hexagonal AlN₃Y₄ (P6₃/mmc)
functional: r2SCAN meta-GGA
magnetic moment: 0.00 μB/atom

rhombohedral Cd₃Hf₅O₁₃ (R-3)
functional: HSE06 hybrid DFT
theoretical lowest direct bandgap: 4.23 eV

cubic In₃MgTe₄ (Pm-3m)
functional: r2SCAN meta-GGA
modulus of rigidity: 21 GPa
Young modulus: 54 GPa

Sr3PbSe4 (Pm-3m)
functional: DD-r2SCANH with spin-orbit coupling
DD-r²SCANH direct–fundamental gap difference Eg,dir − Eg: 0.00 eV

RbAgGaAlS4 (C2/c)
functional: r2SCANh
formation energy per atom: -1.10 eV atom⁻¹

monoclinic CsHf₆Sc₁₆Te₃₆ (P2/m)
functional: r2SCAN+rVV10
theoretical density: 5.51 g cm⁻³
ΔE vs. competing phases: 28 meV atom⁻¹
cohesive energy: 4.65 eV atom⁻¹
D(EF): 0.16 per eV per atom

trigonal BC₆N₅Zr₁₂ (P-3m1)
functional: DFT (PBEsol)
modulus of rigidity: 179 GPa
Young modulus: 431 GPa

monoclinic Ge₂O₆Ti (C2/c)
functional: DFT (PBEsol)
formation energy per atom: -2.14 eV atom⁻¹

orthorhombic O₁₀Ru₃Ti₂ (Cmmm)
functional: r2SCAN meta-GGA
formation energy per atom: -2.02 eV atom⁻¹

monoclinic K₂SSe₃ZnZr (Cm)
functional: r2SCAN+rVV10
bulk modulus: 41 GPa

Li4Cu6Mg2As4S13 (I-42m), (101) surface
functional: r2SCAN meta-GGA
remark: may be polar
E_surf: 0.49 J m-2

Cu2ThTe3 (Cmcm)
functional: r2SCAN+rVV10
bulk modulus: 74 GPa

tetragonal CoFe₁₈Ga₄Te₄ (P4/mmm)
functional: r2SCAN meta-GGA
atomic volume: 15.0 Å³ per atom

Lu5Ag2Sb (I4/mcm), (001) surface
functional: r2SCAN+rVV10
work function φ: 3.81 eV

La3GaN (Pm-3m)
functional: r2SCAN meta-GGA
bulk modulus: 70 GPa

hexagonal CoNi₂ (P6₃/mmc), (10-11) slab
functional: r2SCAN meta-GGA
work function φ: 4.76 eV

monoclinic BaHfO₄Rb₂ (P2/c)
functional: HSE06 hybrid DFT
theoretical lowest direct bandgap: 4.57 eV

orthorhombic indium(III) arsenate (Cmcm)
functional: r2SCAN meta-GGA
atomic volume: 13.1 Å³ per atom

triclinic BaO₆Sr₂ (P-1)
functional: HSE06 hybrid DFT
theoretical E_gap: 4.54 eV

LiNbO2 (R3m)
functional: r2SCAN meta-GGA
bulk modulus: 162 GPa

WMo2Ni3Pd3 (Pmmm), neutral Ni vacancy
functional: r2SCAN meta-GGA
vacancy-induced Δμ_tot: 0.00 μ_B

triclinic Bi₂Hg₂PdPt (P-1)
functional: r2SCAN+rVV10
atomic volume: 22.8 Å³ per atom

zinc-blende GaSb (F-43m)
functional: HSE06 hybrid DFT
magnetic moment: 0.00 μB/atom

BeAl2SiN4 (I-4), interstitial H
functional: r2SCAN meta-GGA
binding energy of an extra hydrogen atom to the host lattice: -2.86 eV
ΔV_rel(H_i): 5.5 Å^3
ΔM_tot of the cell on adding one H atom: 1 μ_B

monoclinic La₄NiS₃ (P2/c)
functional: r2SCAN meta-GGA
bulk modulus: 71 GPa

tetragonal LaNi₂Si₂ (I4/mmm)
functional: r2SCAN meta-GGA
theoretical density: 6.37 g cm⁻³
ΔE vs. competing phases: -9 meV atom⁻¹
cohesive energy: 5.29 eV atom⁻¹
D(EF): 0.72 per eV per atom

cubic GaMn₄Se₈ (F-43m)
functional: r2SCAN+rVV10
theoretical density: 5.42 g cm⁻³
ΔE vs. competing phases: 22 meV atom⁻¹
cohesive energy: 3.69 eV atom⁻¹
D(EF): 0.23 per eV per atom

γ′-Co₃Ta, (111) slab
functional: r2SCAN meta-GGA
work function φ: 4.96 eV

YCuMg3S5 (Pnnm)
functional: HSEsol
formation energy per atom: -1.59 eV atom⁻¹

cubic Ag₄O₈VW (F-43m)
functional: r2SCAN meta-GGA
remark: the magnetic order is undecided
magnetic moment: 0.07 μB/atom

trigonal Al₅Pd₅Zn (P3m1), (01-14) slab
functional: r2SCAN meta-GGA
E_surf: 1.38 J m-2

cubic ordered Ta₀.₅Nb₀.₅Re (Fm-3m)
functional: r2SCAN meta-GGA
theoretical density: 16.55 g cm⁻³
ΔE vs. competing phases: 1 meV atom⁻¹
cohesive energy: 7.80 eV atom⁻¹
D(EF): 0.23 per eV per atom